Simulation summary

1. a-InGaZnO4 (cooling rate 3 K/ps), O atom (bonded to 3 In and 1 Ga; 3.29 Å from the defect) at interstitial H (charge +1; as a hydroxyl; nearest metals Zn at 2.4 Å, Zn at 2.5 Å, In at 2.7 Å, Ga at 2.7 Å and Zn at 2.8 Å): r2SCAN meta-GGA (remark: such values missed their lab check; a learned potential made the glass; includes a lasting rearrangement of the glass) C_Q (e²qQ/h) of ¹⁷O -2.64 MHz, EFG asymmetry parameter η 0.21
2. bare Ru(0001), band of the Ru-N stretch of NH bonded to C and Ru (one mode per cell) at the reacting site after the step aniline → NHPh* + H* (aniline dissociates at a bond to H), 1.0 nm² cell: rev-vdW-DF2 (remark: such values missed their lab check in r2SCAN+rVV10; the product may have lower forms) harmonic wavenumber 345 cm-1
3. non-crystalline In–Ga–Zn oxide with [In]:[Ga]:[Zn] = 3:1:2, O atom (bonded to 2 In, 1 Ga and 1 Zn; to 1 In, 1 Ga and 1 Zn without the defect; 2.64 Å from the defect) at interstitial H (charge -1; as H on metal; nearest metals Zn at 1.7 Å, In at 1.9 Å, Ga at 2.4 Å, Zn at 3.2 Å and In at 3.3 Å): r2SCAN meta-GGA (remark: not checked against measurements; a learned potential made the glass; usually not the lowest form at this charge; without the cell's charged background, about 0.2 eV higher per unit of positive charge; with the core hole its sign may differ) initial-state oxygen 1s core-electron binding energy minus its mean value in the film without defects -0.37 eV, defect-induced initial-state shift in the O 1s binding energy of the same atom -0.22 eV
4. H-covered GaP(001)-2×2, neutral C atom on P's site, one H atom per surface dimer, 1.18 nm² supercell: r2SCAN+rVV10 mean length of the C atom's bonds to the host (in the top atomic layer (a covered site)) 2.00 Å, mean length of the C atom's bonds to the host (in the top atomic layer (a threefold site next to one anion)) 1.94 Å, ⟨d(C–host)⟩ for C in atomic layer 3 2.00 Å, mean length of the C atom's bonds to the host (in the fifth atomic layer) 2.02 Å, mean length of the C atom's bonds to the host (in the seventh atomic layer) 2.01 Å, mean length of the C atom's bonds to the host (in the ninth atomic layer) 2.02 Å
5. product complex of the vapor-phase ligand redistribution TaI5 + AlH3 → TaHI4 + AlH2I, singlet state: PW6B95-D3(BJ)//ωB97X-D3(BJ) (remark: not checked against measurements) enthalpy relative to the separated reactants at 298 K -177.9 kJ mol⁻¹
6. gas-phase dissociative electron attachment e⁻ + nOctSH → CH2CH2CH2CH2CH2CH2SH⁻ (rearranged) + C2H5, parent molecule: 1-octanethiol: ωB97M-V//ωB97X-D3(BJ) (remark: not checked against measurements) reaction threshold energy from thermochemistry at 0 K 1.17 eV
7. reaction NbH3Cp2* + H* → NbH3(Cp)* + CpH* on Si-terminated NbSi2(10-12): harmonic transition-state theory on RPBE//rev-vdW-DF2 (remark: the saddle is only one stage's, and another may be higher; the barrier may be far too high, as the path may not begin at the reactant's lowest pose; DFT didn't follow the whole path) log₁₀(k_1/s⁻¹), forward step, per site with θ = 1 for each adsorbed reactant, T = 200 °C -8.2, log₁₀(k_1/s⁻¹), forward step, per site with θ = 1 for each adsorbed reactant, T = 300 °C -4.7, log₁₀(k_1/s⁻¹), forward step, per site with θ = 1 for each adsorbed reactant, T = 400 °C -2.2
8. hydroxylated (0001) surface of α-Al2O3 with a bridging OH density of 15.3 nm⁻², Hf atom (in C3H9HfO3; bonded to 3 O, and to 3 O of the surface) of the adsorbed product of the step O-H* + Hf(OMe)4 → O-Hf(OMe)3* + MeOH, θ = 0.73 nm⁻²: PBEsol ΔSCF on r2SCAN+rVV10 geometries (remark: not checked against measurements; the product may have lower forms; less sure for a transition metal in a compound) core-level Hf 4f7/2 binding-energy shift (relative to Hf bonded to 4 O in gaseous Hf(OMe)4) -1.64 eV
9. clean (111) facet of Ir, MoOCl4 adsorbed, surface cell area 1.02 nm², p = 10 Pa: transition-state theory on r2SCAN+rVV10 (remark: a lower, reacted state exists; the adsorbed molecule has a nearly broken bond) common logarithm of the fraction of sites occupied by the intact molecule at equilibrium at 250 °C, disregarding reactions 0.0
10. the reaction CHCCHCC* → CCCHCC* + H* on Sc/Si-terminated ScSi(010) (axes c < a < b): r2SCAN+rVV10//rev-vdW-DF2 (remark: the same calculation in rev-vdW-DF2 missed its lab check) reaction barrier measured from the adsorbed reactant 0.99 eV
11. amorphous indium-zinc oxide (2:1 In:Zn), In atom (neighbours O at 2.10, 2.11, 2.14, 2.17, 2.21 and 2.34 Å; nearest metal Zn at 3.12 Å; 2.91 Å from the defect) at interstitial H (charge 0; as H on metal; nearest metals Zn at 1.8 Å, Zn at 1.9 Å, Zn at 2.4 Å, In at 2.6 Å and In at 2.9 Å): LAK on r2SCAN geometries (remark: a learned potential made the glass; the structure isn't a minimum in HSE06; this form is never the stable one in HSE06) spin-up minus spin-down s-electron count in the atomic PAW sphere -0.002 electrons, p-orbital spin population in the atom's PAW sphere -0.003 electrons, d component of the site-projected spin magnetisation (PAW sphere) 0.000 electrons
12. the gas-phase ligand exchange SiCl4 + Al(C2H5)3 → SiCl3CH2CH3 + Al(C2H5)2Cl: transition-state theory with Eckart tunneling on r2SCAN-D4//ωB97X-D3(BJ) (remark: not checked against measurements) log₁₀ of the rate coefficient in cm³ molecule⁻¹ s⁻¹ at 100 °C in the high-pressure limit -26.1, log₁₀ of the rate coefficient in cm³ molecule⁻¹ s⁻¹ at 200 °C in the high-pressure limit -23.9, log₁₀ of the rate coefficient in cm³ molecule⁻¹ s⁻¹ at 300 °C in the high-pressure limit -22.4, log₁₀ of the rate coefficient in cm³ molecule⁻¹ s⁻¹ at 400 °C in the high-pressure limit -21.4
13. Ti at the Al Σ11 (113) symmetric tilt GB with [1-10] tilt axis (fcc), 1 solute atom per 0.93 nm²: DFT (PBEsol) (remark: the same calculation in r2SCAN missed its lab check; may depend on the cell's size) ΔE_seg for the most stable segregation site, bulk Al substitutional reference (negative = attractive) -0.06 eV
14. amorphous In-Ga-Zn oxide (In:Ga:Zn = 1:2:1), Zn atom (bonded to 4 O; 3.90 Å from the defect) (the lower in coupling of 2 such) at an O vacancy (charge +2; the missing O was bonded to 1 In, 2 Ga and 1 Zn; nearest metals Ga at 2.4 Å, Zn at 2.5 Å, In at 2.5 Å, Ga at 2.8 Å and Ga at 3.6 Å): HSE06 on r2SCAN geometries (remark: such values missed their lab check; a learned potential made the glass) QCC C_Q for Zn-67 -15.4 MHz
15. dissociative electron capture by gaseous ReOF2 to give ReF2⁻ and atomic oxygen: r2SCAN-D4//ωB97X-D3(BJ) (remark: not checked against measurements) reaction threshold energy from thermochemistry at 0 K 5.45 eV
16. a single Au adatom on monolayer MoS2: r2SCAN+rVV10 (remark: this method missed its lab check on barriers) lowest-barrier direction's hop activation energy 0.078 eV